DFT results

r2SCAN+rVV10//rev-vdW-DF2 predicts that CHCCHCHCCH* → CHCCHCHC* + CH* on W(110) (remark: not checked against measurements) has a reaction energy (each species adsorbed separately) of -0.24 eV. transition-state theory on r2SCAN+rVV10 predicts that the reaction O-SiMe2(NMe2)* + H → O-SiMe(NMe2)(CH2)* + H2 (hydrogen abstraction by a radical; following O-H* + SiMe2(NMe2)2 → O-SiMe2(NMe2)* + HNMe2; the grafted Si is bonded to one O of the surface) on α-cristobalite SiO2(101) with 4.9 single silanols per nm² (1.63 nm² cell) (remark: not checked against measurements) has a log10 of the rate of crossing the barrier in s⁻¹ (from the gas at 1 Torr, per free site, 100 °C) of 3.7, a log10 of the rate of crossing the barrier in s⁻¹ (from the gas at 1 Torr, per free site, 200 °C) of 4.0, a log10 of the rate of crossing the barrier in s⁻¹ (from the gas at 1 Torr, per free site, 300 °C) of 4.3 and a log10 of the rate of crossing the barrier in s⁻¹ (from the gas at 1 Torr, per free site, 400 °C) of 4.5. DFT-r2SCAN predicts that an In atom (bonded to 6 O at 2.09 to 2.35 Å) in amorphous In-Ga-Zn oxide (In:Ga:Zn = 3:1:2) (defect-free, quenched sample 7) (remark: such values missed their lab check, which had only other elements; a learned potential made the glass) has a quadrupole coupling C_Q of ¹¹⁵In of -282 MHz and a field-gradient asymmetry η of 0.29. LAK on r2SCAN geometries gives a Zn atom (bonded to 6 O at 1.95 to 2.46 Å) in amorphous In-Ga-Zn oxide (In:Ga:Zn = 2:1:2) (defect-free, quenched sample 4) (remark: such values missed their lab check; a learned potential made the glass) a quadrupole coupling C_Q of ⁶⁷Zn of -26.8 MHz. ωB97M-V//ωB97X-D3(BJ) predicts that the gas-phase reaction SnF4(NH3)⁻ → SnF4⁻ + NH3 (remark: not checked against measurements) has a dissociation energy at 0 K of 0.19 eV. ωB97M-V without VV10//ωB97X-D3(BJ) gives gaseous WF3Cl (name: chlorotrifluorotungsten) (remark: not checked against measurements; a ground state's spin is unsure) a mean static electronic polarizability of 8.41 Å³. PBEsol ΔSCF on r2SCAN+rVV10 geometries gives a Hf atom (in C9H17HfN2; bonded to 2 N and 5 C, and to 2 Si of the surface) of the adsorbed product of the step HfCp(NMe2)3 → Hf(C5H5)(NMe2)2* + NMe2* on bare Si(100) p(2×2) surface with tilted dimers (coverage 0.85 per nm²) (remark: not checked against measurements; the product may have lower forms; less sure, as electrons probably drifted into a level that the hole pulls down; less sure for a transition metal in a compound) a core-level Hf 4f7/2 binding-energy shift (relative to Hf bonded to 3 N and 5 C in gaseous HfCp(NMe2)3) of 0.54 eV. ωB97M-V//ωB97X-D3(BJ) gives CHF2CHCF3⁻ formation by electron attachment to gas-phase CF3CH2CHF2 with loss of a neutral hydrogen atom (parent molecule: 1,1,1,3,3-pentafluoropropane) (remark: not checked against measurements) a thermochemical threshold energy at 0 K of 2.00 eV. HSE06+rVV10 on r2SCAN+rVV10 geometries predicts that one indium atom on an unsupported, defect-free monolayer of GaSe (remark: not checked against measurements) has a barrier to pass through the sheet from where it lands of 1.85 eV. transition-state theory on optB88-vdW//r2SCAN+rVV10 predicts that the reaction Ru(chd)(CO)3 → RuC9H8O3(NH2)* (in which the surface's Si-N bond parts, with what it took from the surface in brackets; Ru(chd)(CO)3 = tricarbonyl(1,3-cyclohexadiene)ruthenium) at a full inhibitor layer of acetylacetone (enol) (bound by Hacac + NH2* → C5H7O2* + NH3; 3.4 per nm²), less one molecule per cell, on a-Si3N4 with 4.3 NH2/nm² and 4.3 NH/nm² (1.16 nm² cell, gas at 10 Pa) (remark: not checked against measurements; a lower path may exist; its edge-sharing tetrahedra may be unusually reactive; one patch of a glass that a learned potential made; the slab has a lower form; with estimated vibrations) has a log10 of the rate constant of the reaction from the adsorbed state in s⁻¹ (250 °C) of -5.8. DFT-r2SCAN gives Cl substituting for Mo at the metastable form of the coincidence interface of tetragonal MoSi2(110) with O-terminated α-quartz SiO2(0001) (substituting for Mo 0.2 Å from the interface plane, towards the SiO2, one solute atom per 1.59 nm², matched at 9:7 surface cells, rotated by 19°, SiO2 strained by 4.4% and 4%) (remark: not checked against measurements; an idealized interface, with no sites tried inside the SiO2; the partner has distorted; the clean interface may be only metastable; the host has moments that may be an artifact; an atom of the other material was displaced; the solute relaxes over 1 Å off that site) a segregation energy from a substitutional site in bulk MoSi2 (negative if bound) of -8.18 eV. rev-vdW-DF2 predicts that the reaction SiClI* → SiI* + Cl* on Si-terminated ZrSi2(021) (axes c < a < b) (remark: this method missed its lab check; the saddle is mainly another motion than the bond's breaking) has an activation barrier from the adsorbed reactant of 0.22 eV. r2SCAN-D4//PBE0-D3(BJ) predicts that gaseous Co(mmp)3 (mmp: 1-methoxy-2-methyl-2-propoxo) (remark: a ground state's spin is unsure) has an energy of the triplet relative to the quintet of 4.5 kJ/mol and an energy of the broken-symmetry singlet relative to the quintet of 33.1 kJ/mol. transition-state theory on r2SCAN+rVV10 gives the reaction Cl* + SiMe3* → SiMe3Cl (ligand's removal by a reducing agent's fragment; following SiMe3Cl → SiMe3* + Cl*; the grafted Si is bonded to three Mo of the surface) on clean Mo(110) (1.12 nm² cell) (remark: not checked against measurements; the products lie above the transition state) a log10 of the rate constant of crossing the barrier in s⁻¹ (100 °C) of -18.6, a log10 of the rate constant of crossing the barrier in s⁻¹ (200 °C) of -11.7, a log10 of the rate constant of crossing the barrier in s⁻¹ (300 °C) of -7.1 and a log10 of the rate constant of crossing the barrier in s⁻¹ (400 °C) of -4.0. ωB97M-V/SMD//B3LYP-D4 with no outer waters and a literature proton hydration energy gives the aqueous equilibrium [MoO2(O2)(OH)]⁻ ⇌ [MoO3(O2)]²⁻ + H⁺ (ligand, in any protonation state: peroxide) (remark: this method missed its lab check; the method's mean absolute error on like measurements is 4.1 log units) a pKa at 25 °C of 11.0 and a standard Gibbs energy of reaction at 25 °C of 62.5 kJ/mol. LC-ωPBE-D3(BJ)/SMD//B3LYP-D4 gives the aqueous cleavage of the Si-O bond of Si(OH)3-OAl(OH)2(H2O) (a cluster model of a silicate of Al) by acid hydrolysis with H3O⁺ (3 further explicit waters, etchant at 1 mol/L, associative path) (remark: this method missed its lab check; in ωB97M-V/SMD it lies below a neighboring minimum, so is no barrier from that side; includes the metal's uptake of water; the metal may hold too few waters; forms with a further bridge, which can be much lower, were left out) a Gibbs energy of the first transition state relative to the separated reactants (Si-O forms and 2 H transfers, 25 °C) of 46.9 kJ/mol. RPBE//rev-vdW-DF2 predicts that CH2C(CH2)CO on the (0001) surface of ruthenium (remark: the same calculation in rev-vdW-DF2 missed its lab check) has a formation energy (against CH4(g), H2O(g) and H2(g)) of 5.21 eV. r2SCAN+rVV10 predicts that the etch step *Zr + *OH + HCl(g) → *Zr-Cl + H2O(g) (HCl turning OH into H2O) on hydroxylated monoclinic ZrO2(-111), with 2.3 terminal OH, 2.3 bridging OH and 2.3 H2O per nm² (1.33 nm² cell) has a zero-point correction to the reaction energy (from the separated reactants to the separated products) of 0.03 eV. ωB97M-V//ωB97X-D3(BJ) predicts that gaseous Ta(NMe2)2 (name: bis(dimethylamido)tantalum) has a ground-state spin multiplicity of 2. harmonic transition-state theory on rev-vdW-DF2 predicts that the surface reaction Rh(CH2CHCH2)(CO)_ads → Rh(CO)_ads + CH2CHCH2_ads at the Al/Rh-terminated (110) surface of RhAl (remark: this method missed its lab check on barriers; close to its periodic image, so may depend on the cell's size) has a log10 of the forward rate constant in s⁻¹ (200 °C) of 2.3, a log10 of the forward rate constant in s⁻¹ (300 °C) of 4.1, a log10 of the forward rate constant in s⁻¹ (400 °C) of 5.3 and a log10 of the backward rate constant in s⁻¹ (300 °C, per site at unit coverages) of 7.8. r2SCAN+rVV10//rev-vdW-DF2 predicts that CH2NH_ad → CH2N_ad + H_ad on TiSi2(021) (C49 phase, Si termination, axes b > c > a) (remark: the same calculation in rev-vdW-DF2 missed its lab check; the surface itself rearranges) has an activation barrier from the adsorbed reactant of 0.99 eV. ωB97M-V//ωB97X-D3(BJ) predicts that gaseous InH3(NH3) (name: amminetrihydridoindium) has a In 5p share of the extra electron's orbital in the fragmented anion of 74 %, a In 5s share of the extra electron's orbital in the fragmented anion of 13 %, a H 1s share of the extra electron's orbital in the fragmented anion of 10 % and a root-mean-square radius of the extra electron's orbital in the fragmented anion of 2.2 Å. r2SCAN-D4//PBE0-D3(BJ) gives the gas-phase reaction SiH2(NMe2)2 → SiH2(NMe2) + NMe2 (remark: not checked against measurements) a bond dissociation enthalpy at 298 K of 350.3 kJ/mol. r2SCAN+rVV10 with PBEsol's Born charges and ε∞ gives rutile TiO2 with 1 Al for Ti and 1 V for Ti in 8 formula units (lowest arrangement found, stress-free, space group P1, the ideal rutile cell's axes a ≤ b, single domain at 0 K and fixed strain) (remark: this method missed its lab check; the cell is polar, so this may be a frozen ferroelectric's response; undoped rutile TiO2 comes out much too soft) a mean static permittivity of 57.1, a static permittivity along a of 52.7, a static permittivity along b of 55.7 and a static permittivity along c of 63.0.